With DFT-PBEsol, we obtain for AlZr6SiC4 (P-6m2) a volumetric mass density of 5.920 g/cm3, an average nearest-neighbor distance of 2.383 Å, an a of 3.309 Å, a length of lattice vector c of 19.24 Å and a mean first-shell distance ⟨R⟩ for the Zr site of 2.308 Å.